compound & space group & case & experiment & functional & computed smallest direct gap [eV] \\
\hline
AlInN2 & P3m1, #156 & on the lattice of GaAlN2 & Al0.5In0.5N (alloy, wurtzite, P63mc): optical gap 2.56 eV (film, sputtered on sapphire, degenerate n-type 10^20-10^21 cm-3, Burstein-Moss shifted) & HSE06@PBE & 2.091 \\
MoSeTe & P6_3mc, #186 & - & - & r²SCAN+D3(BJ) & 1.315 \\
zinc-blende beryllium oxide & - & +0.8% biaxial strain in the (111) plane & unstrained BeO (P63mc): band gap 10.6 eV & PBE0@PBE & 9.741 \\
SnGe5N8 & Pm & +1.8% shear strain between [001] and [010] & - & DFT (LDA) & 1.554 \\